DFT results

Within HSE06, Cu3Pt5 (R-3m) is found to have a DOS within ~0.4 eV of E_F of 0.447 states/eV per atom, an arithmetic mean of the Voigt and Reuss shear moduli of 83.84 GPa, a VRH Young's modulus of 223.4 GPa, an elastic stiffness coefficient c11 of 379.7 GPa, an elastic stiffness coefficient c12 of 151.9 GPa and an elastic stiffness coefficient c13 of 147.7 GPa.

A neutral missing Pt atom (site 2 of 2) in Pt4ScMgSi2 (Amm2) (24-atom host supercell) was studied in PBEsol, where its DOS within ~0.4 eV of E_F equals 0.353 states/eV per atom.

Within r2SCAN, substitutional P on the N site (next to 4 V and 2 W) in W2V2CN3 (Fmm2) (1 out of 9) is found to have a DOS within ~0.4 eV of E_F of 0.267 states/eV per atom.

A neutral Ga vacancy (12-fold site) in AgGa6 (P4/mmm) (28-atom cell) was studied in PBEsol, where its DOS within ~0.4 eV of E_F equals 0.378 states/eV per atom.

NiPdMn (P-6m2) was studied in r2SCAN+rVV10, where its DOS within ~0.4 eV of E_F equals 0.606 states/eV per atom, its degree of spin polarisation around E_F equals -45.41 % and its largest single-site spin moment (m_max) equals 3.922 μB.

Within PBEsol, substitutional Au on the Fe site in iron monosilicide (Pm-3m) (1 out of 16) is found to have a DOS within ~0.4 eV of E_F of 0.665 states/eV per atom, a degree of spin polarisation around E_F of 16.11 %, a M_tot per cell of 2.211 μB and a largest single-site spin moment (m_max) of 0.331 μB.

Within r2SCAN, Pd substituting for Cr (6-fold site) in C14 TiCr2 (P63/mmc) (1 in 24) is found to have a DOS within ~0.4 eV of E_F of 0.745 states/eV per atom.

Within HSE06, HgIn9Ti4 (Pm) (closely spaced impurity pair) (remark: doubtful: the average over energy may be far from the value at the Fermi level itself, and can even change the other way) is found to have a DOS within ~0.4 eV of E_F of 0.540 states/eV per atom.

Within rVV10, neutral interstitial O in VTi3HfN5 (Cm) (30-atom host supercell) is found to have a DOS within ~0.4 eV of E_F of 0.410 states/eV per atom.

As substituting for Au in Nb3Au2 (I4/mmm) (1 in 10) was studied in PBEsol, where its DOS within ~0.4 eV of E_F equals 0.604 states/eV per atom.

InAgSr6 (C2/m) was studied in MS0, where its DOS within ~0.4 eV of E_F equals 0.906 states/eV per atom.

Within LDA (VWN), substitutional N on the C site in Nb2CSe2 (P-3m1) (x_N = 25%) is found to have a DOS within ~0.4 eV of E_F of 0.255 states/eV per atom.